Calculated properties

| formula | space group | system | functional | remark | result |
|---|---|---|---|---|---|
| the reaction HCl* + O* → OH* + Cl* on Si-terminated Mo3Si(110) | - | - | harmonic transition-state theory on r²SCAN+rVV10//rev-vdW-DF2 | the same calculation in rev-vdW-DF2 missed its lab check on barriers; no saddle was found on the path | log₁₀(k1/s⁻¹), forward step, per site with θ = 1 for each adsorbed reactant, T = 200 °C 13.0; log₁₀(k1/s⁻¹), forward step, per site with θ = 1 for each adsorbed reactant, T = 300 °C 13.1; log₁₀(k1/s⁻¹), forward step, per site with θ = 1 for each adsorbed reactant, T = 400 °C 13.1; log10 of the reverse rate constant in s⁻¹ at 300 °C, per site at unit coverages 5.3 |
| In-doped wurtzite GaN with In on 4.17% of cation sites | - | no applied stress, one SQS realization with cell contents Ga46In2N48, uniformly poled (one domain) | r²SCAN+rVV10 | this method missed its lab check | d33 2.8 pm/V; d31 -1.5 pm/V; d15 -3.4 pm/V; thin-film piezoelectric coefficient d33,f along c, substrate-clamped 2.07 pm/V |
| an isolated pair of neutral Kr and Bi atoms | - | lowest electronic state found, relative to the separate atoms | scalar-relativistic ωB97M-V | not checked against measurements; lacks spin-orbit coupling, which matters here | interaction energy ΔE_int at 1.8 Å 14.99 eV; interaction energy ΔE_int at 2 Å 7.662 eV; interaction energy ΔE_int at 2.2 Å 4.088 eV; interaction energy ΔE_int at 2.4 Å 2.381 eV; interaction energy ΔE_int at 2.6 Å 1.602 eV; interaction energy ΔE_int at 2.8 Å 0.995 eV |
| F-covered Mo(110) at a coverage of 10.7 F atoms/nm², starting from the clean surface | - | reaction F(g) → F(surface), in-plane supercell area: 0.84 nm2 | r²SCAN+rVV10 | this method missed its lab check | coverage-averaged reaction energy, 0 → this coverage -5.17 eV |
| fluorine-terminated m-ZrO2(-111) with a F surface density of 18.0 nm⁻² | - | reaction Zr(HCOO)* + F* + HCOOH(g) → Zr(HCOO)2* + HF(g) at a top Zr atom (originally bonded to already come out onto the surface, 6.4 Å from its site, and has 6 F), 1.33 nm² supercell with the surface rebuilt | ωB97M-V//r²SCAN+rVV10 | not checked against measurements; includes a rearrangement of the surface; the surface has many rebuilt forms, and lower ones may exist; the surface is metastable, as it has a lower form | reaction energy for uptake of the ligand -0.44 eV |
| hydroxylated m-ZrO2(-111) with 4.5 bridging OH/nm² | - | reaction [C4H9S]* + Ru(tmm)(CO)3 → [C4H9S]Ru(tmm)(CO)2* + CO (Ru(tmm)(CO)3 = tricarbonyl(trimethylenemethane)ruthenium) at a full inhibitor layer of butanethiol (bound by BuSH + OH* → C4H9S* + H2O; 3.0 per nm²), less one molecule per cell,, 1.33 nm² periodic slab model | ωB97M-V//r²SCAN+rVV10 | not checked against measurements | energy change of reaction from isolated reactants to adsorbed products -0.40 eV; reaction energy to the fully separated products, referenced to the separated reactants -0.27 eV |
| CoSi | P213 | Si-rich by 0.2 at.% | r²SCAN + transition-state theory with r²SCAN vibrations | this method missed its lab check on diffusion in compounds; the vibrations' electronic state is unsure; a lower path may exist | log10 D_Si (cm²/s) at 100 °C, net transport, not tracer -45.8; log10 D_Si (cm²/s) at 300 °C, net transport, not tracer -29.0; log10 D_Si (cm²/s) at 400 °C, net transport, not tracer -24.3; frequency factor D0 for net Si transport (not the tracer value) 200 cm²/s |
| InAl7N8 | Cm | La-for-Al substitution (La_Al), ordered alloy, Wyckoff position 2a, coordinated by 4 N at an average distance of 1.91 Å, chemical potentials referenced to the elemental phases | r²SCAN with HSE06 band edges | not converged with the cell's size; not checked against measurements | defect formation energy at mid-gap 2.45 eV; lowest-formation-energy charge state at midgap 0.00 e |
| Zr4Al3 | P6/mmm | Zr-site vacancy (V_Zr), 2d Wyckoff site of Zr | RPBE + dilute-defect thermodynamics | not checked against measurements | effective E_f of the defect in stoichiometric material at low T 3.40 eV |
| amorphous SiO2 of low density | - | one Kr atom, at one cell's bottleneck, in a ring of 8 Si and 8 O atoms, centred 2.36 Å from the nearest atom of the undisturbed glass, closest contact Kr to O 2.78 Å | transition-state theory on r²SCAN+rVV10 | not checked against measurements; the glass is a bond-switching model; may hold only below about 10^5 Pa; uncertain by an order of magnitude or more; a real film may be far more permeable | log10 P at 25 °C for that cell (dilute-gas permeability P in mol/(m·s·Pa)) -31.5 |
| NiAl | Pm-3m | Fe-for-Ni substitution (Fe_Ni) | RPBE + defect scattering theory | not checked against measurements; it's magnetic in only some functionals | specific residual resistivity (dilute limit) 4.31 μΩ cm per at.% |
| interstitial N2 in a-InGaZnO with In:Ga:Zn = 3:2:1 | - | vs. gas-phase N2, Fermi level set to the CB edge, site by a void, relaxed structure for q = 0: N2 molecule, zero metal coordination on each N | DD-PBE0 | a learned potential made the glass; not checked against measurements; without dispersion; one site in one model | E_form, charge state 0 2.08 eV |
| gaseous [ZnMeI]2 | - | - | PBE0-D3(BJ) | - | Zn-C bond length (central atom to ligand) 1.941 Å; Zn-I bond length (central atom to ligand) 2.644 Å; central Zn atomic charge from intrinsic atomic orbitals 1.19 e; Bader charge of the central Zn atom 0.83 e; d(M···M), M = central atom 3.503 Å |
| glassy InGaZnO4 | - | O atom (bonded to 1 In, 1 Ga and 2 Zn; to 1 In, 1 Ga and 1 Zn without the defect; 3.35 Å from the defect) at interstitial H (charge -1; as a hydroxyl; nearest metals Zn at 2.4 Å, In at 2.6 Å, In at 2.6 Å, Zn at 2.8 Å and In at 3.2 Å) | r²SCAN | not checked against measurements; a learned potential made the glass; it may ionize in a larger cell; metals trap two of the electrons, and in HSE06 such forms are almost never as stable as charge +1; includes a lasting rearrangement of the glass; without the cell's charged background, about 0.2 eV higher per unit of positive charge; with the core hole its sign may differ | initial-state O 1s core-level shift (CLS) from the mean O binding energy in the defect-free film -0.05 eV; O 1s binding energy shift in the initial-state approximation, relative to the same atom without the defect 0.14 eV |
| Si-doped monoclinic HfO2 (P21/c) with 12.5% of the cations substituted and the dopants clustered on neighboring sites | - | no applied stress or strain, modeled with a Hf28Si4O64 cell | r²SCAN | the monoclinic phase is strongly distorted | average clamped static dielectric constant 23.7; smallest principal value of εr^S (static) 16.4; intermediate principal static κ at fixed strain 19.2; largest eigenvalue of the static dielectric tensor at fixed strain 35.6 |
| ZrSi2-type LuGe2 | - | - | TASK | not checked against measurements | a-axis ρ₀λ figure of merit in the constant-mean-free-path approximation 11.9 ×10⁻¹⁶ Ω m²; product of bulk resistivity and electron mean free path for current along b, with constant mean free path 23.2 ×10⁻¹⁶ Ω m²; c-axis ρ₀λ figure of merit in the constant-mean-free-path approximation 9.25 ×10⁻¹⁶ Ω m²; ρλ averaged over directions at constant λ 12.8 ×10⁻¹⁶ Ω m² |
| D019 WIr3 | P63/mmc | r2SCAN structure | LAK | - | a-axis ρ₀λ figure of merit in the constant-mean-free-path approximation 12.1 ×10⁻¹⁶ Ω m²; c-axis ρ₀λ figure of merit in the constant-mean-free-path approximation 8.89 ×10⁻¹⁶ Ω m²; constant-mean-free-path ρλ (harmonic mean over the three principal axes) 10.8 ×10⁻¹⁶ Ω m² |
| BN | F-43m | defect pair of a B-site vacancy and H in an interstitial position (V_B–H_i), global-minimum configuration found for each charge state | HSE | not checked against measurements | ε(0/-1) − E_VBM at ΔV/V = -1.5% (hydrostatic) 1.889 eV; ε(0/-1) − E_VBM at ΔV/V = +1.5% (hydrostatic) 1.880 eV; charge transition level ε(0/-1) relative to the VBM at +2% biaxial strain in the (001) plane, most favorable defect orientation 1.632 eV; ε(0/-1) − E_VBM for the lowest-energy orientation under [110] uniaxial stress at -1% strain 1.826 eV; ε(0/-1) − E_VBM for the lowest-energy orientation under [110] uniaxial stress at +1% strain 1.810 eV |
| clean (110) surface of RuAl | - | Al atom (bonded to 2 C and Cl, and to 2 Ru and Al of the surface) of intact adsorbed AlMe2Cl, surface concentration Γ = 1.00 nm⁻² | r²SCAN ΔSCF on r²SCAN+rVV10 geometries | not checked against measurements; at best metastable, as a reacted form is lower | vacuum-referenced Al 2p3/2 BE shift (adsorbate-free substrate's work function added) from the vapor-phase Me2AlCl value for Al with bonds to 2 C and Cl -2.77 eV; initial-state part of the Al 2p3/2 shift (relative to Al bonded to 2 C and Cl in gaseous AlMe2Cl, after adding the adsorbate-free surface's work function) 0.04 eV; final-state (screening) part of the Al 2p3/2 shift (relative to Al bonded to 2 C and Cl in gaseous AlMe2Cl, after adding the adsorbate-free surface's work function) -2.81 eV |
| clean Ru(0001) surface | - | reaction [C4H7O]* + Ru(tmm)(CO)3 → [C4H7O]Ru(tmm)(CO)2* + CO (Ru(tmm)(CO)3 = tricarbonyl(trimethylenemethane)ruthenium) at a full inhibitor layer of butanal (bound by butanal → C4H7O* + ½ H2; 3.8 per nm²), less one molecule per cell,, 1.57 nm² periodic slab model | rev-vdW-DF2//r²SCAN+rVV10 | not checked against measurements; the separated products may be too high | reaction energy to the fully separated products, referenced to the separated reactants 0.05 eV |
| baddeleyite-type HfO2 | - | defect pair of a C-for-O substitution and a Mg-for-Hf substitution (C_O–Mg_Hf), global-minimum configuration found for each charge state | DD-r²SCAN | not checked against measurements | relaxation volume in charge state 0 2.8 Å^3 |
| the gas-phase reaction MoOF4 + Si(OH)(OSiH3)3 → MoO(OSi(OSiH3)3)F3 + HF | - | second reactant: a molecular model of a lone silanol; surface modeled: silica | transition-state theory with Eckart tunneling on ωB97M-V//ωB97X-D3(BJ) | not checked against measurements | log₁₀ of the rate coefficient in cm³ molecule⁻¹ s⁻¹ at 100 °C in the high-pressure limit -17.9; log₁₀ of the rate coefficient in cm³ molecule⁻¹ s⁻¹ at 200 °C in the high-pressure limit -17.7; log₁₀ of the rate coefficient in cm³ molecule⁻¹ s⁻¹ at 300 °C in the high-pressure limit -17.4; log₁₀ of the rate coefficient in cm³ molecule⁻¹ s⁻¹ at 400 °C in the high-pressure limit -17.3 |
| the reaction CHCN* → CH* + CN* on N/Ti-terminated TiN(100) | - | - | rev-vdW-DF2 | - | transition-state C–C bond length for the bond being broken 1.90 Å; magnitude of the imaginary frequency at the transition state in the rigid-slab approximation 372 cm⁻¹; net QTAIM charge on the adsorbate in the transition state -0.47 e; E_ZPE(TS) − E_ZPE(IS) -0.04 eV |
| IrO(acac)* on Ir(211) | - | acac: acetylacetonate | rev-vdW-DF2 | - | net atoms-in-molecules (AIM) charge of the adsorbate -0.88 e; ΔΦ_ads at an area of 1.09 nm² per adsorbate -0.68 eV; maximum harmonic vibrational wavenumber of the adsorbate 3083 cm⁻¹ |
| single adsorbed ruthenium atom on (110)-oriented copper strained 1.5% in biaxial tension | - | - | transition-state theory on PBEsol with r²SCAN+rVV10's prefactor | not checked against measurements; the adatom is metastable, as it's lower once it enters or rearranges the surface; the prefactor is assumed, and may be tenfold off | single-path rate of place exchange between adatom and surface atom at 25 °C 2e+06 s⁻¹; single-path rate of place exchange between adatom and surface atom at 100 °C 3.3e+07 s⁻¹; single-path rate of place exchange between adatom and surface atom at 250 °C 8.3e+08 s⁻¹; single-path rate of place exchange between adatom and surface atom at 400 °C 4.9e+09 s⁻¹ |
| β-Si3N4 | P63/m | B in an interstitial position (B_i) | G0W0@r²SCAN + r²SCAN relaxation energies | a lower state may be missing; an unsure finite-size correction; the host's gap may be too narrow; not converged with the cell's size; not checked against measurements | transition level ε(3+/2+) measured from the VBM 1.47 eV |
| the gas-phase abstraction Ru(EtCp)(dmpd) + H → Ru(cyclo[C(CH2CH2)CHCHCHCH])(dmpd) + H2 | - | dmpd: 2,4-dimethylpentadienyl | transition-state theory with Eckart tunneling on ωB97M-V//ωB97X-D3(BJ) | not checked against measurements | log₁₀ of the rate coefficient in cm³ molecule⁻¹ s⁻¹ at 100 °C in the high-pressure limit -16.5; log₁₀ of the rate coefficient in cm³ molecule⁻¹ s⁻¹ at 200 °C in the high-pressure limit -15.3; log₁₀ of the rate coefficient in cm³ molecule⁻¹ s⁻¹ at 300 °C in the high-pressure limit -14.5; log₁₀ of the rate coefficient in cm³ molecule⁻¹ s⁻¹ at 400 °C in the high-pressure limit -13.9 |
| Si-rich hydrogenated amorphous silicon nitride (a-SiN:H, 13 at.% H, Si52N56H16 supercell) | - | reaction Si-N + HF → Si-F + H-N of one molecule with one Si-N bond, at one 1.75 Å bond picked for a low transition state, with the attacked Si bonded to 3 N and 1 Si, and the leaving N to 3 Si at angles of 113° and 116° to the bond, in the product | r²SCAN+rVV10 | the glass is a bond-switching model; the attacked bond doesn't fully break | Si(attacked)–N(leaving) distance 1.89 Å; distance between the attacked Si and the F of the molecule 1.76 Å; distance between the F of the molecule and the transferred H 2.05 Å; distance of the transferred hydrogen atom from the leaving nitrogen atom 1.02 Å |
| gaseous Ga(CH2SiMe3)Cl2 | - | name: dichloro(trimethylsilylmethyl)gallium | ωB97X-D3(BJ) | - | zero-point energy EZP 3.853 eV |
| amorphous oxide of In and Zn in the atomic ratio 1:2 | - | O atom (bonded to 2 In and 2 Zn at 2.01 to 2.23 Å), quenched sample no. 2, free of defects | LAK on r²SCAN geometries | such values missed their lab check; a learned potential made the glass | ¹⁷O NMR quadrupolar coupling parameter C_Q 6.04 MHz |
| clean Rh(111) surface | - | F atom (bonded to W, and to Rh of the surface; one of 3 alike) of intact adsorbed WF6, surface concentration Γ = 1.01 nm⁻² | PBEsol ΔSCF on r²SCAN+rVV10 geometries | its lab check passed, but had no case like this | F 1s BE (vs. EF, one-point calibration to experiment) 683.47 eV |
| the reaction cyclo[C(CH3)(SiI3)CHCHCHCH]* → (MeCp)* + SiI3* on Si-terminated PtSi(011) (axes b < a < c) | - | - | harmonic transition-state theory on rev-vdW-DF2 | this method missed its lab check on barriers; a pose with a barely broken bond is lower | log10 of the reverse rate constant in s⁻¹ at 300 °C, per site at unit coverages -4.0 |